Simulation summary

| Crystal | Space group | Method | Distance to the next valence band [eV] |
|---|---|---|---|
| monoclinic Cu2CdSiTe2S2 | C2, monoclinic | DFT (r2SCAN) | 0.06 |
| monoclinic Rb2Hg2Te2S | C2/m, monoclinic | r2SCAN+rVV10 | 0.03 |
| orthorhombic Bi2TiO5 | Pnma, orthorhombic | DFT (r2SCAN) | 0.00 |
| hexagonal dicesium carbonate (Cs2CO3) | P63/mmc, hexagonal | DFT (r2SCAN) | 0.00 |
| CsTh2(PO4)3 | C2/c | DFT (r2SCAN) | 0.00 |
| hexagonal LiAcOsH6 | P-6m2, hexagonal | DFT (r2SCAN) | 1.03 |
| monoclinic C8H8BrNO2 | P21, monoclinic | r2SCAN+rVV10 | 0.00 |
| triclinic C12H18Cl2N2O2 | P-1, triclinic | r2SCAN+rVV10 | 0.00 |
| C14H11NO4S | P-1 | r2SCAN+rVV10 | 0.07 |
| tetragonal Li2SrSiS4 | I-42m, tetragonal | DFT (r2SCAN) | 0.35 |
| triclinic C16H13BrO | P-1, triclinic | r2SCAN+rVV10 | 0.00 |
| rhombohedral Tl2Ca(CO3)2 | R-3m, rhombohedral | r2SCAN+rVV10 | 0.12 |
| monoclinic Cd5(BO3)3Cl | Cm, monoclinic | DFT (r2SCAN) | 0.05 |
| triclinic C18H30F2O2P2 | P-1, triclinic | r2SCAN+rVV10 | 0.26 |
| Ba3SiBr2 | C2/m | r2SCAN+rVV10 | 0.12 |
| Hg4SiSe6 | Cc | r2SCAN+rVV10 | 0.00 |